Calculated properties

formula	symmetry	functional	remark	ΔE_f [eV per atom]
MoPt2Cu	Pmmm	DFT-LDA	doubtful: it includes the strain energy of another functional's geometry	-0.2
orthorhombic lanthanum indium silicide (La2InSi2)	Immm	MS0	doubtful: it includes the strain energy of another functional's geometry	-0.6
trigonal C4Nb3Si2Ti3	P3m1	DFT (r2SCAN)	-	-0.8
cubic Mo-Fe-Co-Pb compound MoFeCoPb	F-43m	r²SCAN-L	-	0.5